Calculated properties

When RhCu5Al6 (Cmmm, orthorhombic) is calculated with DFT-r2SCAN, the imaginary part of the dielectric constant due to interband transitions at 0.5 eV is 72, the imaginary part of the dielectric constant due to interband transitions at 0.75 eV is 48, the imaginary part of the dielectric constant due to interband transitions at 1 eV is 34, the imaginary part of the dielectric constant due to interband transitions at 1.25 eV is 28, the imaginary part of the dielectric constant due to interband transitions at 1.5 eV is 31 and the imaginary part of the dielectric constant due to interband transitions at 2 eV is 29.

When HgCdF5 (C2/c, monoclinic) is calculated with DFT-r2SCAN, the per-atom electron population of the occupied Hg(5d) states is 9.5, the occupied Hg 5d band center relative to the valence band maximum is -4.86 eV, the per-atom electron population of the occupied Cd(4d) states is 9.9, the occupied Cd 4d band center relative to the valence band maximum is -5.62 eV, the per-atom electron population of the occupied F(2p) states is 5.7 and the occupied F 2p band center relative to the valence band maximum is -2.47 eV.

When NiAu2InO6 (C2/c, monoclinic) is calculated with r²SCAN+U, the per-atom electron population of the occupied In(5p) states is 0.7, the occupied In 5p band center relative to the valence band maximum is -3.86 eV, the per-atom electron population of the occupied O(2p) states is 4.9 and the occupied O 2p band center relative to the valence band maximum is -3.34 eV.

We ran DFT-r2SCAN on Ti2AuC (Cmcm, orthorhombic) and found that its Ti 3d contribution to N(EF) in states per eV per Ti atom is 1.03, its Au 5d contribution to N(EF) in states per eV per Au atom is 0.13 and its C 2p contribution to N(EF) in states per eV per C atom is 0.068.